Simulation summary

β-Si3N4 [P6_3/m], Al–Si complex (Al_Si–Si_N), N site with 3 Si ligands, mean bond length 1.74 Å, net spin moment 1 μB when the charge is -1 and 0 μB when it is -2 by HSE06 + one-dimensional multiphonon theory (remark: one charge is never the lowest (negative U); the pair isn't bound at some charges; depends on where the coupling is taken; such values missed their lab check badly, and real capture can be far faster) => electron capture cross-section σn at room temperature via direct multiphonon emission, defect charge q = -1 before capture 2.2e-20 cm², electron capture cross-section σn at 150 K via direct multiphonon emission, defect charge q = -1 before capture 1.3e-21 cm², electron capture cross-section σn at 450 K via direct multiphonon emission, defect charge q = -1 before capture 1.4e-19 cm², electron trapping coefficient at room temperature via direct multiphonon emission, trap charge state -1 prior to capture 3e-13 cm³/s, apparent activation energy for thermally activated electron capture, from σn(T) near 300 K, capture at charge -1 0.11 eV
CHC on Al/Cu-terminated η2-CuAl(001) (axis setting b < c < a) by rev-vdW-DF2 => net Bader charge of the adsorbate -1.06 e, adsorption-induced work function change at a coverage of one adsorbate per 1.23 nm² -0.10 eV, highest unscaled harmonic adsorbate frequency ω_max 3254 1/cm
amorphous indium-gallium oxide (1:2 In:Ga), H atom (of a hydroxyl; nearest O at 0.979 and 2.14 Å; its O has Ga at 1.90 Å (which has 4 O), Ga at 1.94 Å (4 O)) at interstitial H (charge +1; as a hydroxyl; nearest metals Ga at 2.4 Å, Ga at 2.4 Å, Ga at 3.0 Å, Ga at 3.1 Å and In at 3.4 Å) by HSE06 on r²SCAN geometries (remark: such values missed their lab check, which had only other elements; a learned potential made the glass) => ²H QCC (C_Q) 0.255 MHz, quadrupole asymmetry parameter η 0.13
[Hf(OH)2(H2O)6]²⁺ + C6H6O3 = [Hf(C6H5O3)(OH)(H2O)4]²⁺ + 3 H2O (aqueous), ligand, in any protonation state: maltolate by PBE0-D3(BJ)/SMD//B3LYP-D4 with no outer waters (remark: not checked against measurements, and ωB97M-V/SMD's mean absolute error on binding constants is 9.3 log units) => log10(Keq) at T = 25 °C 13.2
rupture of the Si–N linkage upon OH⁻ attack on Si(OH)3–NHSiH3 (a molecular model of silicon nitride) in aqueous media, 1 extra explicit H2O, 1 M etchant, associative mechanism by ωB97M-V/SMD//B3LYP-D4 (remark: this method missed its lab check; in ωB97M-V/SMD it lies below a neighboring minimum, so is no barrier from that side; with so few waters the separated reactants lie too high, so the etchant seems too reactive) => ΔG(TS3, Si–N cleavage + H transfer) vs. separated reactants at 25 °C 16.7 kJ mol⁻¹
Ti2CN [I4_1/amd], Ga diffusing by the vacancy mechanism, ordered alloy, substitutional on the Ti site, paired with a Ti vacancy by RPBE on r²SCAN geometries (remark: not checked against measurements; activation energies built on it missed their lab check) => barrier to long-range 3D migration 3.81 eV, peak energy of the highest impurity–vacancy exchange step, measured from the most strongly bound impurity–vacancy pair 1.25 eV
CHC* → C2* + H* on Si-terminated NbSi2(10-12) with 11.7 Si/nm² preadsorbed, supercell area of 1.53 nm² by rev-vdW-DF2 (remark: this method missed its lab check on clean surfaces' barriers; the layer has a lower arrangement that the search missed; the barrier may be too high, as the path starts above the reactants' lowest state; the surface itself rearranges; a lower path, on which other bonds change too, may exist) => change in transition-state energy from the clean surface, with both energies relative to the gas 1.22 eV
cluster of 4 Fe atoms on the bare RuAl(110) surface, putative global minimum, unreacted with the surface by RPBE (remark: the same calculation in r2SCAN+rVV10 missed its lab check) => Eb = [n E_adatom/slab − E_cluster/slab − (n − 1) E_slab]/n 0.15 eV, energy cost of splitting off one atom as an isolated adatom 0.39 eV, E_form per atom (vs. bulk metal) 0.55 eV, average binding energy per atom of the supported cluster, free-atom reference (positive = bound) 3.72 eV, dissociation energy into adsorbed 2-atom and 2-atom clusters 0.42 eV
GaN(0001), with OH on three in four of the top Ga atoms and H2O on the rest, after adsorbing 1.9 HCl per nm², 1.05 nm² cell by HSE06//r²SCAN+rVV10 (remark: a rebuilt layer, which a real surface needn't reach; the polar slab has an unscreened field; the starting surface has a lower form) => vacuum potential energy step change from the unmodified surface, relative to the deep-slab potential 0.43 eV
amorphous gallium-zinc oxide (2:1 Ga:Zn), Zn atom (bonded to 4 O; 3.17 Å from the defect) at an O vacancy with two H 3.4 and 5.8 Å away (charge +2; as one H on metal and a hydroxyl; the missing O was bonded to 2 Ga and 1 Zn; the metals nearest to the vacant site are Ga at 1.7 Å, Ga at 2.0 Å, Zn at 2.2 Å, Ga at 3.3 Å and Zn at 3.4 Å) by r2SCAN (remark: such values missed their lab check; a learned potential made the glass; includes a lasting rearrangement of the glass; the sign means little, as η is near 1) => ⁶⁷Zn quadrupolar coupling constant C_Q -29.5 MHz, quadrupole asymmetry parameter η 0.91
AlN, Be–S complex (Be_Al–S_N), ground-state structure at each charge state q by r2SCAN (remark: not checked against measurements) => minimum principal component of the elastic dipole tensor, charge state +1, Fermi level at the valence band maximum (positive for expansion) 8.1 eV, P2 (principal elastic dipole components ordered P1 ≤ P2 ≤ P3, positive = expansive), q = +1, EF = E_VBM 10.8 eV, largest principal value of the elastic dipole tensor in charge state +1 with the Fermi level at the VBM (positive for lattice expansion) 17.6 eV
amorphous indium-gallium oxide (1:5 In:Ga), O atom (of those within 4 Å) whose 1s level changes most at interstitial H (charge -1) by r²SCAN ΔSCF (remark: not checked against measurements; a learned potential made the glass; without the cell's charged background, about 0.2 eV higher per unit of positive charge; some sites include a lasting rearrangement of the glass; most sites probably have a lower form) => O 1s ⟨ΔEb⟩ over 32 sites (zero at the mean O binding energy of the film without defects) -0.31 eV, Eb(O 1s, lowest of 32 sites) − Eb(O 1s, defect-free film mean) -1.20 eV, Eb(O 1s, highest of 32 sites) − Eb(O 1s, defect-free film mean) 0.54 eV, average O 1s chemical shift for oxygen bonded to 3 Ga (14 sites, relative to the mean oxygen binding energy in the defect-free film) -0.16 eV, mean core-level binding-energy shift ΔEB of O 1s (3 sites bonded to 2 In and 1 Ga, zero at the O average of the defect-free film) -0.50 eV, mean core-level binding-energy shift ΔEB of O 1s (8 sites bonded to 1 In and 2 Ga, zero at the O average of the defect-free film) -0.43 eV
ordered In0.75Al0.25As [P-43m], substitutional Li impurity at the In site (Li_In), chemically ordered alloy by DD-RSH-CAM => d_min(Li–As), q = 0 2.45 Å, Li displacement from the ideal lattice site, charge state 0 0.13 Å
HfZrO4 [Pc], C on O's site next to W on Hf's site, polar orthorhombic phase, Hf and Zr in alternate (001) planes, charge 0, at a 3-fold site of O, C1 symmetry by PBEsol at r²SCAN's lattice => length of the defect's C-W bond 1.796 Å
N_O in amorphous In-Ga-Zn-O (In:Ga:Zn = 4:1:1), at an O site with original In–O bond lengths of 2.04, 2.09 and 2.12 Å by HSE06 (relaxed in HSE06) (remark: a learned potential made the glass; not checked against measurements, and a related check on crystals missed; the RPA puts such levels lower in energy; one site in one model) => (+1/−1) defect level below the bottom of the conduction band 0.21 eV
C on S's site in free-standing monolayer MoS2 (2H) under 2% biaxial compression by rev-vdW-DF2 => equilibrium charge state at midgap 0.00 e
GeO2 on (001)-oriented Ge, Ge atom (bonded to 4 Ge at 2.45 to 2.50 Å; 3.2 Å from the defect's centre; 2.0 Å into the Ge from the interface) at interstitial H (charge +1; 4.1 Å into the Ge from the interface) in a stack by PBEsol ΔSCF on HSE06 geometries (remark: atoms' shifts narrowly missed their lab check; one small model of the interface) => ΔBE(Ge 2p) vs. the interior mean of defect-free Ge 0.23 eV, initial-state contribution to the Ge 2p core-level shift relative to the mean line position inside the defect-free Ge 0.27 eV, Ge 2p final-state shift, referenced to the mean peak position in the interior of the pristine Ge -0.04 eV
ordered AlSb0.125As0.875 [F-43m], substitutional C impurity at the Al site (C_Al), ordered alloy, 16e site, 3As+1Sb neighbours, mean bond 2.49 Å, μi set to the pure elemental phases by HSE06 (remark: not checked against measurements) => energy of defect formation with the Fermi level at the gap centre 4.86 eV, thermodynamically stable charge state at EF = E_VBM + Eg/2 1 e, formation energy E_f of the defect with charge +1 for a Fermi level at the top of the valence band 4.03 eV, formation energy E_f of the defect with charge 0 for a Fermi level at the top of the valence band 5.27 eV, formation energy E_f of the defect with charge -1 for a Fermi level at the top of the valence band 6.89 eV
H interstitial defect near the Al2SiO5–GaN(0001) interface, 0.3 Å into GaN from interface 2, N face (000-1) of GaN against Al2SiO5, bonded to 1 N at charge +1 and to 1 Si at charge -1 by HISS (remark: one site in one model; a metastable level in HSE06; the H stays a proton, with its electrons on the stack's own atoms; the same calculation in HSE06 missed its lab check) => (+1/0) charge transition level above the VBM of GaN 4.01 eV, (0/-1) charge transition level above the VBM of GaN 2.79 eV
the reaction Ru(CH3)Cp(CO)2* → Ru(CH2)Cp(CO)2* + H* on Ru(0001) precovered with 10.1 O per nm², 1.59 nm² cell by r²SCAN+rVV10//rev-vdW-DF2 (remark: the same calculation in rev-vdW-DF2 missed its lab check on clean surfaces' barriers) => reaction barrier measured from the adsorbed reactant 1.84 eV
solid Fe(C13H9)(C5H5) (C13H9 has SMILES c1ccc2c(c1)cc1cccc[c-]12), molecular crystal, space group Cmc21, 2 formula units per primitive cell by rev-vdW-DF2 => crystal density 1.498 g/cc, smallest of the lattice parameters a, b and c 8.932 Å, second-shortest cell length 9.477 Å, longest cell axis length 14.991 Å, lowest optical phonon frequency at q = 0 44 1/cm
shorted Al0.75Y0.25N thin-film capacitor (wurtzite structure, (0001) orientation) with ZrB2(0001) electrodes terminated by zirconium, t = 8 cation planes, ordered alloy with the scarcer cation in zigzag chains, ZrB2 (AlB2 structure) with in-plane lattice set to the film's, abrupt interfaces, single ferroelectric domain, plane index counted from the interface P is directed away from by r²SCAN+rVV10 (remark: not checked against measurements; the electrode is strained by up to 5.6%) => PDOS of cation plane 7 at the Fermi level 0.011 per eV per cation, PDOS of cation plane 8 at the Fermi level 0.098 per eV per cation
the reaction Al(N(CH3)2)2Cl* → Al(N(CH3)2)2* + Cl* on Al-terminated Ni2Al3(10-11) by harmonic transition-state theory on optB88-vdW//rev-vdW-DF2 (remark: the same calculation in rev-vdW-DF2 missed its lab check on barriers) => base-10 logarithm of the forward reaction rate constant in s⁻¹ at 200 °C 3.8, base-10 logarithm of the forward reaction rate constant in s⁻¹ at 300 °C 5.7, base-10 logarithm of the forward reaction rate constant in s⁻¹ at 400 °C 7.0, log10 of the reverse rate coefficient in s⁻¹ per surface site at 300 °C, for unit coverages of the reacting species 9.0, base-10 logarithm of the reactive sticking coefficient at 300 °C 0.0
bare Cu(111), ordered monolayer of the phosphonic acid C6H2F5O3P (R-PO(OH)2 → RPO3H* + ½ H2, R = pentafluorophenyl), 3.64 molecules per nm², 2 per cell by rev-vdW-DF2 (remark: this kind of calculation missed its lab check; such changes were mostly too negative) => work function shift ΔΦ on coating 0.24 eV